Computed values

Crystal & Case & Functional & Remark & Work function of the adsorbate-covered surface [eV] \\
\hline
Ru(0001), with a full layer of H in fcc hollows & intact adsorbed O2, coverage 0.99 per nm² & r2SCAN on r2SCAN+rVV10 geometries & at best metastable, as a reacted form is lower; a bond of the surface opens & 5.29 \\
bare Mo(110) slab & reacted AlMe2(OiPr) (split into C4H10AlO (on Mo) and CH3 (on Mo)), coverage 0.89 per nm² & r2SCAN on r2SCAN+rVV10 geometries & other products may be lower & 3.68 \\